r²SCAN+rVV10 with HSE06 band edges gives a film of ZrMo$_{2}$O$_{8}$(20$\bar{1}$) on CdCl$_{2}$(0001) a valence offset (film less substrate) of -0.639 eV and a conduction offset (film less substrate) of -1.17 eV.
HSE06 with r²SCAN's spin-orbit shift predicts that 1L-PtSSe/1L-Mo$_{0.25}$W$_{0.75}$S$_{2}$ has a theoretical lower sheet's gap of 2.05 eV and a theoretical upper sheet's gap of 2.11 eV.
r²SCAN with hybrid band edges predicts that GaN with an Al$_{0.8}$Mg$_{0.2}$O$_{1.4}$ overlayer (remark: a learned potential made the glass; this method failed a lab check: barrier for electrons) has an electron barrier of 2.44 eV.
r²SCAN+rVV10 gives CuPt-ordered Ga2AsP [R3m] a bulk modulus of 82 GPa.
HSE06 + spin-orbit coupling predicts that In0.25Al0.75P/Al0.625Ga0.375As0.75P0.25 on GaAs(001) has an electron barrier from the first layer into the second of 0.278 eV, a hole barrier from the first layer into the second of -0.414 eV, a theoretical first layer's gap of 2.05 eV and a theoretical second layer's gap of 1.91 eV.
r²SCAN+rVV10 with HSE06 band edges predicts that Fm-3m PbSe(100) on Pm-3m SrTiO3(100) has a valence offset (film less substrate) of 2.64 eV and a conduction offset (film less substrate) of -0.384 eV.
r²SCAN gives full-Heusler Fe$_{2}$TiSi a net moment of 0.00 μB per atom.
r²SCAN+rVV10 predicts that AgGaS$_{2}$(101) deposited on CuInS$_{2}$(101) has a work of separation of 1.29 J/m², a shortest distance across of 2.30 Å and an interface dipole of 0.177 eV.